DFT results

compound	space group	system	theory	remark	ΔE_f [eV per atom]
PbSn₄Se₅	C2/m, No. 12	-	GAM	doubtful: it includes the strain energy of another functional's geometry	-0.3
Mo₇Co₆	R-3m, No. 166	-	DFT-PBEsol	-	-0.1
Ni₉PdSn₂	P4/mmm, No. 123	-	DFT-r2SCAN	doubtful: it includes the strain energy of another functional's geometry	0.0
CaZnPH	P63mc	-	SevenNet-l3i5 (machine-learned potential)	-	-0.7
KSbBr₄	C2/m, No. 12	-	DFT-r2SCAN	doubtful: it includes the strain energy of another functional's geometry	-1.2
Li₂CdSiS₃Te	Cm, No. 8	-	DFT-PBEsol	-	-0.8
ScNb₃Co₈	R3m, No. 160	-	DFT-r2SCAN	doubtful: a missing or small moment may come from starting with too little spin, or none	0.0
LiNdSe2	R-3m	-	MS1	-	-1.8
NiAgIr₃	Cm, No. 8	-	DFT-r2SCAN	-	0.2
ordered Si₀.₂Ge₀.₈	R-3m, No. 166	-	PET-OMAD-S (machine-learned potential)	-	0.0
SnVF₅	Immm, No. 71	ferromagnetic	GAM	doubtful: it includes the strain energy of another functional's geometry	-2.7
NiAs-type chromium monotelluride	-	-	vdW-DF-cx	-	0.1
ZrPtSe₂Te₂	P-3m1, No. 164	-	DFT (LDA)	doubtful: it includes the strain energy of another functional's geometry	-0.8
Cd₅Hg₂Te₇	R3m, No. 160	-	DFT (LDA)	doubtful: it includes the strain energy of another functional's geometry	-0.2
AgNi3Au3In3	P3m1	-	SevenNet-l3i5 (machine-learned potential)	-	0.0
HfV₂Te₄	C2/m, No. 12	-	PET-OMat-S (machine-learned potential)	not the ground state	-0.5
AgIn2AsSe2	I-4m2	-	DFT-HSE06	-	-0.5
ZnWSe4	Cc	-	DFT-PBEsol	-	-0.2
Ga₄SnSb₂Te	Cm, No. 8	-	DFT-PBEsol	-	-0.1
ordered TaVSi₂As₁.₅P₀.₅	I4mm, No. 107	-	AM05	doubtful: it includes the strain energy of another functional's geometry	-0.6
TaWCo₃Al₃	Pmm2, No. 25	-	DFT-PBEsol	-	-0.1
LaAuPb	P6₃mc, No. 186	-	SevenNet-l3i5 (machine-learned potential)	-	-0.7
Ba2CuF6	I4/mmm	-	TPSS	doubtful: it includes the strain energy of another functional's geometry	-3.1
Ag₃TeF₈	C222, No. 21	-	r2SCAN-L	doubtful: it includes the strain energy of another functional's geometry	-1.5